DFT results

Ca5ZnO6 (No. 12), (010) surface plane, d_slab = 5.0 Å / r²SCAN+D3(BJ) / conduction band minimum below the vacuum level 1.5 eV
MgRh2Al (No. 123), (110) surface plane, d_slab = 8.5 Å / HSE06 / calculated bandgap energy 0.0 eV